| formula | symmetry | system | method | remark | result |
|---|---|---|---|---|---|
| WCu$_{2}$O$_{5}$ | C2/m, #12 | - | DFT (r2SCAN) | - | average DOS within approximately ±0.4 eV of the Fermi level 0.249 states/eV per atom; spin polarization ratio near the Fermi energy 6.62 %; largest local magnetic moment (spin contribution) 0.593 μB |
| IrCo6Pt | P-6m2 | - | MACE-MPA-0 (machine-learned potential) | - | volume per atom 12.0 Å³/atom |
| Ni$_{5}$Co$_{4}$Cu$_{3}$ | Pmm2, #25 | - | AM05 | - | computed E$_{g}$ 0.00 eV |
| HfTa2SiC4 | R3m | - | SevenNet-l3i5 (machine-learned potential) | - | elastic stiffness constant C$_{44}$ 65.01 GPa; Poisson's ratio (Voigt–Reuss–Hill average) 0.382; v$_{L}$ (polycrystal) 5.427 km/s; speed of sound (shear waves, polycrystal) 2.371 km/s; θ$_{D}$^el 358.2 K |
| Ag$_{2}$KPCl$_{6}$ | R3, #146 | +3% biaxial strain in the (0001) plane | hybrid DFT (HSE06) | doubtful | hole eff. mass (directional harmonic avg.) 2.050 m_e |
| PdTi | P4/nmm, #129 | - | optB86b-vdW | doubtful: it includes the strain energy of another functional's geometry | E$_{f}$ -0.52 eV atom⁻¹ |
| Fe$_{4}$Mn | C2/m, #12 | +3.6% biaxial strain in the (001) plane | DFT-PBEsol | - | average DOS within approximately ±0.2 eV of the Fermi level 0.913 states/eV per atom; spin polarization ratio near the Fermi energy 39.40 %; largest local magnetic moment (spin contribution) 2.283 μB; E(ε) − E(0) 36.45 meV atom⁻¹; average in-plane stress (σ$_{xx}$ + σ$_{yy}$)/2 (tensile > 0) 14.27 GPa |
| AlGa$_{3}$Zn$_{2}$O$_{8}$ | R$\bar{3}$m, #166 | +5.4% shear strain between [1-100] and [0001] | HSE06@PBE | - | computed minimum vertical band gap 4.656 eV |